First-principles data

At the HSE level, a neutral missing ruthenium atom (v_Ru) in ZnRuTi (I4mm) (27-atom cell, from the pure elements) (remark: doubtful: it includes the strain energy of another functional's geometry) shows a ΔE_f of 2.81 eV.

According to HSE, Ca3Mg6SbP2As3 (P31m) has a calculated band gap of 1.86 eV.

At the HSE level, a neutral missing nickel atom (v_Ni) (6-fold site) in Ni5Nb (F-43m) (24-atom cell) shows a mean density of states in a window of roughly ±0.4 eV centred on E_F of 0.524 states/eV per atom.

At the GGA-PBEsol level, zirconium incorporated on the hafnium sublattice (Zr_Hf) in HfCa2O4 (Pbam) (1 in 4) shows a calculated width of the largest electronic gap close to E_F of 3.775 eV and a calculated E_LUMO − E_HOMO of 3.775 eV.

According to GGA-PBEsol, a neutral missing nickel atom (Va_Ni) (site 2 of 5) in Ni14VSi (P4/mmm) (32-atom cell) has a mean density of states in a window of roughly ±0.4 eV centred on E_F of 1.317 states/eV per atom, a spin polarization near the Fermi level of -31.60 %, a net spin magnetization integrated over the cell of 8.179 Bohr magnetons and a maximum site-projected spin moment of 0.533 Bohr magnetons.

According to GGA-PBEsol, a thin (110)-oriented layer of AlPt2Mn (about 12 Å thick, with Ga for the outermost Al) has a total magnetic moment per atom of 1.06 μ_B/atom.

Experimentally, undoped CuGaSe2 (chalcopyrite, I-42d) has a band gap of 1.67 eV (direct). According to HSE, cadmium incorporated on the copper sublattice (Cd_Cu) in chalcopyrite copper gallium diselenide (1 in 10) has a calculated width of the largest electronic gap close to E_F of 1.162 eV and a calculated E_LUMO − E_HOMO of 0.000 eV.

According to HSE, the (110) surface of LiTlSe2 (I-42d) (6.3 Å film) has an IP of 6.28 eV.

According to HSE06+D3, HfZr2TiSe8 (C2/m) has a crystal density of 5.592 g cm⁻³, an avg. NN distance r_NN of 2.609 Å, a lattice parameter a of 12.86 Å, a cell parameter along the b axis of 7.421 Å, a c of 7.750 Å and a cell angle beta (conventional cell) of 123.3 deg.

According to vdW-DF2, cobalt incorporated on the copper sublattice (Co_Cu) (site 2 of 2) in Cu3BaO4 (Cmmm) (1 in 12) (remark: doubtful: the moment doesn't fit the electron count, so bands are partly filled on this k-mesh) has a net spin magnetization integrated over the cell of 4.358 Bohr magnetons and a maximum site-projected spin moment of 1.430 Bohr magnetons.

At the SOGGA level, a neutral missing magnesium atom (v_Mg) (8-fold site) in AuSc5Mg4 (P4/mmm) (40-atom cell) shows a mean density of states in a window of roughly ±0.4 eV centred on E_F of 1.139 states/eV per atom.

At the r²SCAN level, a neutral zinc antisite on the scandium site (Zn_Sc) in ZnCuScMg (F-43m) (32-atom cell, from the pure elements) shows a ΔE_f of 1.70 eV.

At the BEEF-vdW level, a (10-10)-oriented Al3ZnCa3Ge2 surface (P-62m) (18.1 Å film) shows a work function of 3.12 eV.

According to SevenNet-l3i5 (machine-learned potential), Hf3VN4 (Pm-3m) (remark: not the ground state) has a shear sound speed (polycrystalline) of 2.979 km s⁻¹ and a Θ_D (elastic) of 444.1 K.

According to mBEEF, GaAl2Fe9 (P-3m1) has a mean density of states in a window of roughly ±0.4 eV centred on E_F of 0.464 states/eV per atom, a spin polarization near the Fermi level of -47.77 % and a maximum site-projected spin moment of 2.496 Bohr magnetons.

According to r²SCAN, CuAg3F8 (R-3m) has a lattice parameter a of 7.428 Å and a c of 9.523 Å.